Computed values

- CdRh2Se4 [Fd-3m]: DD-r2SCANH with spin-orbit coupling theoretical band-gap energy 1.0 eV
- orthorhombic PdAu2Si2Se6 [#55], temperature: 900, bands: hse06, carriers: holes, doping: 19: r2SCAN's bands fitted to HSE06's (with spin-orbit coupling) band-gap energy of the bands employed, from HSE06 with spin-orbit coupling (SOC) 2.11 eV